According to HSE06 with spin–orbit coupling, the Ga₀.₁₈₇₅Al₀.₈₁₂₅P/AlP interface, strained to Al₀.₅Ga₀.₅P (001) has a CBO (AlP relative to Ga0.1875Al0.8125P) of -0.105 eV, a VBO (Ga0.1875Al0.8125P relative to AlP) of 0.100 eV, a calculated E_g(Ga0.1875Al0.8125P) of 2.232 eV and a calculated E_g(AlP) of 2.227 eV. According to HSE06 with spin–orbit coupling, Hg0.25Cd0.75S0.8125Se0.1875/MgSe0.9375Te0.0625 on InP(001) has a CBO (MgSe₀.₉₃₇₅Te₀.₀₆₂₅ relative to Hg₀.₂₅Cd₀.₇₅S₀.₈₁₂₅Se₀.₁₈₇₅) of 1.522 eV, a VBO (Hg₀.₂₅Cd₀.₇₅S₀.₈₁₂₅Se₀.₁₈₇₅ relative to MgSe₀.₉₃₇₅Te₀.₀₆₂₅) of 0.223 eV, a calculated E_g(Hg₀.₂₅Cd₀.₇₅S₀.₈₁₂₅Se₀.₁₈₇₅) of 1.439 eV and a calculated E_g(MgSe₀.₉₃₇₅Te₀.₀₆₂₅) of 3.183 eV. At the HSE06 with spin–orbit coupling level, GaAs0.75Sb0.25/Al0.125Ga0.875As on GaAs(001) shows a CBO (Al₀.₁₂₅Ga₀.₈₇₅As relative to GaAs₀.₇₅Sb₀.₂₅) of 0.041 eV, a VBO (GaAs₀.₇₅Sb₀.₂₅ relative to Al₀.₁₂₅Ga₀.₈₇₅As) of 0.457 eV, a calculated E_g(GaAs₀.₇₅Sb₀.₂₅) of 0.941 eV and a calculated E_g(Al₀.₁₂₅Ga₀.₈₇₅As) of 1.439 eV. At the HSE06 with spin–orbit coupling level, the In₀.₇₅Ga₀.₂₅As₀.₂₅P₀.₇₅/InP interface, strained to InP (001) shows a CBO (InP relative to In₀.₇₅Ga₀.₂₅As₀.₂₅P₀.₇₅) of 0.072 eV, a VBO (In₀.₇₅Ga₀.₂₅As₀.₂₅P₀.₇₅ relative to InP) of 0.174 eV, a calculated E_g(In₀.₇₅Ga₀.₂₅As₀.₂₅P₀.₇₅) of 1.138 eV and a calculated E_g(InP) of 1.384 eV. At the HSE06 with spin–orbit coupling level, Cd0.0625Mg0.9375Te/Cd0.1875Mg0.8125Se0.1875Te0.8125 on Cd0.0625Mg0.9375Te(001) shows a CBO (Cd₀.₁₈₇₅Mg₀.₈₁₂₅Se₀.₁₈₇₅Te₀.₈₁₂₅ relative to Cd₀.₀₆₂₅Mg₀.₉₃₇₅Te) of -0.304 eV, a VBO (Cd₀.₀₆₂₅Mg₀.₉₃₇₅Te relative to Cd₀.₁₈₇₅Mg₀.₈₁₂₅Se₀.₁₈₇₅Te₀.₈₁₂₅) of -0.072 eV, a calculated E_g(Cd₀.₀₆₂₅Mg₀.₉₃₇₅Te) of 2.835 eV and a calculated E_g(Cd₀.₁₈₇₅Mg₀.₈₁₂₅Se₀.₁₈₇₅Te₀.₈₁₂₅) of 2.459 eV. According to HSE06 with spin–orbit coupling, AlSb/In0.1875Ga0.8125As0.125Sb0.875 on GaSb(110) has a CBO (In₀.₁₈₇₅Ga₀.₈₁₂₅As₀.₁₂₅Sb₀.₈₇₅ relative to AlSb) of -0.641 eV, a VBO (AlSb relative to In₀.₁₈₇₅Ga₀.₈₁₂₅As₀.₁₂₅Sb₀.₈₇₅) of -0.404 eV, a calculated E_g(AlSb) of 1.433 eV and a calculated E_g(In₀.₁₈₇₅Ga₀.₈₁₂₅As₀.₁₂₅Sb₀.₈₇₅) of 0.388 eV. At the a dielectric-dependent hybrid with spin–orbit coupling level, the Ag₀.₅Na₀.₅NbO₃/NaTaO₃ interface, strained to SrTiO₃ (001) (remark: this method failed a lab check: barrier for electrons) shows a CBO (NaTaO3 relative to Ag0.5Na0.5NbO3) of 0.937 eV. According to HSE06 with spin–orbit coupling, the MgTe₀.₅₆₂₅S₀.₄₃₇₅/Al₀.₈₇₅Ga₀.₁₂₅P₀.₀₆₂₅Sb₀.₉₃₇₅ interface, strained to GaSb (110) (remark: this method failed a lab check: barrier for electrons) has a CBO (Al0.875Ga0.125P0.0625Sb0.9375 relative to MgTe0.5625S0.4375) of 0.168 eV. At the HSE06 with spin–orbit coupling level, the InSb0.75As0.25/InSb0.5625As0.4375 interface, strained to InSb0.75As0.25 (001) (remark: a layer has next to no gap) shows a CBO (InSb0.5625As0.4375 relative to InSb0.75As0.25) of -0.089 eV, a VBO (InSb0.75As0.25 relative to InSb0.5625As0.4375) of 0.050 eV, a calculated E_g(InSb0.75As0.25) of -0.051 eV and a calculated E_g(InSb0.5625As0.4375) of -0.090 eV. At the HSE06 with spin–orbit coupling level, the Ga₀.₅₆₂₅Al₀.₄₃₇₅Sb/In₀.₃₇₅Al₀.₆₂₅P₀.₁₈₇₅Sb₀.₈₁₂₅ interface, strained to GaSb (001) shows a CBO (In0.375Al0.625P0.1875Sb0.8125 relative to Ga0.5625Al0.4375Sb) of 0.048 eV, a VBO (Ga0.5625Al0.4375Sb relative to In0.375Al0.625P0.1875Sb0.8125) of 0.160 eV, a calculated E_g(Ga0.5625Al0.4375Sb) of 1.120 eV and a calculated E_g(In₀.₃₇₅Al₀.₆₂₅P₀.₁₈₇₅Sb₀.₈₁₂₅) of 1.327 eV. At the a dielectric-dependent hybrid with spin–orbit coupling level, the PbHfO₃/CaZrO₃ interface, strained to PbHfO₃ (001) (remark: this method failed a lab check: barrier for electrons) shows a CBO (CaZrO₃ relative to PbHfO₃) of 1.367 eV. According to a dielectric-dependent hybrid with spin–orbit coupling, the Ca₀.₅Pb₀.₅Hf₀.₇₅Ti₀.₂₅O₃/BiLuO₃ interface, strained to LaAl₀.₂₅Lu₀.₇₅O₃ (001) (remark: this method failed a lab check: barrier for electrons) has a CBO (BiLuO₃ relative to Ca₀.₅Pb₀.₅Hf₀.₇₅Ti₀.₂₅O₃) of 0.220 eV. According to a dielectric-dependent hybrid with spin–orbit coupling, the β-Ga₂O₃/β-Al₀.₂₅In₀.₂₅Ga₁.₅O₃ interface, strained to β-Al₀.₂₅In₀.₂₅Ga₁.₅O₃ (010) has a CBO (β-Al₀.₂₅In₀.₂₅Ga₁.₅O₃ relative to β-Ga₂O₃) of 0.024 eV, a calculated E_g(β-Ga₂O₃) of 4.925 eV and a calculated E_g(β-Al₀.₂₅In₀.₂₅Ga₁.₅O₃) of 4.944 eV. At the a dielectric-dependent hybrid with spin–orbit coupling level, the β-Ga₁.₇₅Al₀.₂₅O₃/β-In₀.₂₅Al₀.₇₅GaO₃ interface, strained to β-Ga₂O₃ (001) shows a CBO (β-In0.25Al0.75GaO3 relative to β-Ga1.75Al0.25O3) of 0.255 eV, a calculated E_g(β-Ga1.75Al0.25O3) of 5.231 eV and a calculated E_g(β-In0.25Al0.75GaO3) of 5.496 eV. At the HSE06 with spin–orbit coupling level, the Ge₀.₄₀₆₂₅Si₀.₅₉₃₇₅/Ge interface, strained to Si₀.₂₅Ge₀.₇₅ (001) shows a CBO (Ge relative to Ge0.40625Si0.59375) of 0.391 eV, a VBO (Ge0.40625Si0.59375 relative to Ge) of -0.459 eV, a calculated E_g(Ge0.40625Si0.59375) of 0.772 eV and a calculated E_g(Ge) of 0.704 eV. At the HSE06 with spin–orbit coupling level, the Ge0.125Si0.875/Si interface, strained to Ge0.125Si0.875 (001) shows a CBO (Si relative to Ge0.125Si0.875) of -0.100 eV, a VBO (Ge0.125Si0.875 relative to Si) of 0.077 eV, a calculated E_g(Ge0.125Si0.875) of 1.071 eV and a calculated E_g(Si) of 1.047 eV. According to a dielectric-dependent hybrid with spin–orbit coupling, the KTaO₃/SrTi₀.₇₅Hf₀.₂₅O₃ interface, strained to KTaO₃ (001) (remark: this method failed a lab check: barrier for electrons) has a CBO (SrTi0.75Hf0.25O3 relative to KTaO3) of 0.042 eV. At the HSE06 with spin–orbit coupling level, the GaSb₀.₆₈₇₅As₀.₃₁₂₅/AlSb₀.₆₈₇₅P₀.₃₁₂₅ interface, strained to InP (001) shows a CBO (AlSb0.6875P0.3125 relative to GaSb0.6875As0.3125) of 0.214 eV, a VBO (GaSb0.6875As0.3125 relative to AlSb0.6875P0.3125) of 0.483 eV, a calculated E_g(GaSb0.6875As0.3125) of 0.652 eV and a calculated E_g(AlSb0.6875P0.3125) of 1.349 eV. At the HSE06 with spin–orbit coupling level, the Ga₀.₉₃₇₅Al₀.₀₆₂₅N/Ga₀.₅Al₀.₅N interface, strained to ZnO (0001) shows a CBO (Ga0.5Al0.5N relative to Ga0.9375Al0.0625N) of 0.484 eV, a calculated E_g(Ga0.9375Al0.0625N) of 3.141 eV and a calculated E_g(Ga0.5Al0.5N) of 3.862 eV. At the HSE06 with spin–orbit coupling level, the ZnS₀.₃₁₂₅Se₀.₅Te₀.₁₈₇₅/ZnSe₀.₇₅S₀.₂₅ interface, strained to GaAs (001) shows a CBO (ZnSe0.75S0.25 relative to ZnS0.3125Se0.5Te0.1875) of 0.002 eV, a VBO (ZnS0.3125Se0.5Te0.1875 relative to ZnSe0.75S0.25) of 0.306 eV, a calculated E_g(ZnS₀.₃₁₂₅Se₀.₅Te₀.₁₈₇₅) of 2.115 eV and a calculated E_g(ZnSe0.75S0.25) of 2.423 eV. According to HSE06 with spin–orbit coupling, Al0.1875Ga0.8125As0.375P0.625/In0.3125Al0.0625Ga0.625P on GaAs(110) has a CBO (In₀.₃₁₂₅Al₀.₀₆₂₅Ga₀.₆₂₅P relative to Al₀.₁₈₇₅Ga₀.₈₁₂₅As₀.₃₇₅P₀.₆₂₅) of 0.001 eV, a VBO (Al₀.₁₈₇₅Ga₀.₈₁₂₅As₀.₃₇₅P₀.₆₂₅ relative to In₀.₃₁₂₅Al₀.₀₆₂₅Ga₀.₆₂₅P) of 0.159 eV, a calculated E_g(Al₀.₁₈₇₅Ga₀.₈₁₂₅As₀.₃₇₅P₀.₆₂₅) of 1.853 eV and a calculated E_g(In₀.₃₁₂₅Al₀.₀₆₂₅Ga₀.₆₂₅P) of 2.012 eV. According to a dielectric-dependent hybrid with spin–orbit coupling, the PbHfO₃/BaGe₀.₂₅Hf₀.₇₅O₃ interface, strained to PbHfO₃ (001) (remark: this method failed a lab check: barrier for electrons) has a CBO (BaGe0.25Hf0.75O3 relative to PbHfO3) of 1.281 eV. According to HSE06 with spin–orbit coupling, InAs0.5Sb0.5/InAs0.375Sb0.625 on In0.5625Al0.4375Sb(001) (remark: a layer has next to no gap) has a CBO (InAs₀.₃₇₅Sb₀.₆₂₅ relative to InAs₀.₅Sb₀.₅) of 0.028 eV, a VBO (InAs₀.₅Sb₀.₅ relative to InAs₀.₃₇₅Sb₀.₆₂₅) of -0.057 eV, a calculated E_g(InAs₀.₅Sb₀.₅) of -0.005 eV and a calculated E_g(InAs₀.₃₇₅Sb₀.₆₂₅) of -0.034 eV. At the HSE06 with spin–orbit coupling level, Zn0.25Cd0.75S0.875Se0.125/ZnTe on InP(001) shows a CBO (ZnTe relative to Zn₀.₂₅Cd₀.₇₅S₀.₈₇₅Se₀.₁₂₅) of 1.347 eV, a VBO (Zn₀.₂₅Cd₀.₇₅S₀.₈₇₅Se₀.₁₂₅ relative to ZnTe) of -1.390 eV, a calculated E_g(Zn₀.₂₅Cd₀.₇₅S₀.₈₇₅Se₀.₁₂₅) of 2.063 eV and a calculated E_g(ZnTe) of 2.021 eV. At the a dielectric-dependent hybrid with spin–orbit coupling level, the CaTi₀.₇₅Sn₀.₂₅O₃/AgNb₀.₇₅Ta₀.₂₅O₃ interface, strained to SrTiO₃ (001) (remark: this method failed a lab check: barrier for electrons) shows a CBO (AgNb0.75Ta0.25O3 relative to CaTi0.75Sn0.25O3) of -0.729 eV. According to HSE06 with spin–orbit coupling, CdS0.5625Te0.4375/Al0.375Ga0.625Sb on GaSb(110) (remark: this method failed a lab check: barrier for electrons) has a CBO (Al₀.₃₇₅Ga₀.₆₂₅Sb relative to CdS₀.₅₆₂₅Te₀.₄₃₇₅) of 0.814 eV. According to HSE06 with spin–orbit coupling, the Si/Ge₀.₃₇₅Si₀.₆₂₅ interface, strained to Si₀.₇₅Ge₀.₂₅ (001) has a CBO (Ge0.375Si0.625 relative to Si) of 0.284 eV, a VBO (Si relative to Ge0.375Si0.625) of -0.269 eV, a calculated E_g(Si) of 0.961 eV and a calculated E_g(Ge0.375Si0.625) of 0.976 eV. At the HSE06 with spin–orbit coupling level, the In₀.₁₂₅Ga₀.₈₇₅As₀.₅₆₂₅Sb₀.₄₃₇₅/Al₀.₂₅Ga₀.₇₅As₀.₅Sb₀.₅ interface, strained to GaP₀.₃₇₅Sb₀.₆₂₅ (001) shows a CBO (Al₀.₂₅Ga₀.₇₅As₀.₅Sb₀.₅ relative to In₀.₁₂₅Ga₀.₈₇₅As₀.₅₆₂₅Sb₀.₄₃₇₅) of 0.342 eV, a VBO (In₀.₁₂₅Ga₀.₈₇₅As₀.₅₆₂₅Sb₀.₄₃₇₅ relative to Al₀.₂₅Ga₀.₇₅As₀.₅Sb₀.₅) of 0.095 eV, a calculated E_g(In₀.₁₂₅Ga₀.₈₇₅As₀.₅₆₂₅Sb₀.₄₃₇₅) of 0.637 eV and a calculated E_g(Al₀.₂₅Ga₀.₇₅As₀.₅Sb₀.₅) of 1.074 eV. According to HSE06 with spin–orbit coupling, the GaSb/AlSb₀.₈₇₅As₀.₁₂₅ interface, strained to InAs (110) has a CBO (AlSb0.875As0.125 relative to GaSb) of 0.338 eV, a VBO (GaSb relative to AlSb0.875As0.125) of 0.531 eV, a calculated E_g(GaSb) of 0.619 eV and a calculated E_g(AlSb0.875As0.125) of 1.487 eV. At the HSE06 with spin–orbit coupling level, the Ge/Ge₀.₈₄₃₇₅Si₀.₁₅₆₂₅ interface, strained to Si₀.₁₈₇₅Ge₀.₈₁₂₅ (001) shows a CBO (Ge0.84375Si0.15625 relative to Ge) of 0.030 eV, a VBO (Ge relative to Ge0.84375Si0.15625) of 0.161 eV, a calculated E_g(Ge) of 0.710 eV and a calculated E_g(Ge0.84375Si0.15625) of 0.901 eV. According to a dielectric-dependent hybrid with spin–orbit coupling, the Pb₀.₅Ba₀.₅SnO₃/BaSn₀.₇₅Hf₀.₂₅O₃ interface, strained to PbSnO₃ (001) (remark: this method failed a lab check: barrier for electrons) has a CBO (BaSn0.75Hf0.25O3 relative to Pb0.5Ba0.5SnO3) of 1.262 eV. At the HSE06 with spin–orbit coupling level, the Al₀.₃₁₂₅In₀.₆₈₇₅P/InP₀.₇₅As₀.₂₅ interface, strained to InP (001) shows a CBO (InP0.75As0.25 relative to Al0.3125In0.6875P) of -0.533 eV, a VBO (Al0.3125In0.6875P relative to InP0.75As0.25) of -0.208 eV, a calculated E_g(Al0.3125In0.6875P) of 1.835 eV and a calculated E_g(InP0.75As0.25) of 1.094 eV.